| Formula | Space group | Theory | Remark | Mixing enthalpy with respect to P-4m2 Ba2Pt4GeSb3 and P-4m2 Sr2Pt4GeSb3 [meV per atom] |
|---|---|---|---|---|
| Ba3SrPt8Ge2Sb6 | Fmm2, orthorhombic | DFT-r2SCAN | doubtful: the cell and its end members may not have kept one structure | -0.065 |